Simulation summary

| Formula | Symmetry | Case | Functional | Result |
|---|---|---|---|---|
| trigonal ZnInSbTe | P3m1, no. 156 | - | r2SCAN+rVV10 | theoretical density 5.65 g/cm^3; signed distance to the hull of all other phases (positive above) 114 meV/atom; cohesive energy (E_coh) 2.66 eV atom⁻¹; density of states at the Fermi level 0.04 per eV per atom |
| monoclinic ordered Zr0.5Ti0.5O2 | P21/c, no. 14 | - | r2SCAN | V/N 11.3 A^3/atom |
| AgMgF4 | Cc | - | r2SCAN | theoretical density 4.58 g/cm^3; cohesive energy (E_coh) 3.87 eV atom⁻¹ |
| Th3IrH4O4 | Amm2 | (100) surface | r2SCAN+rVV10 | workfunction 4.12 eV |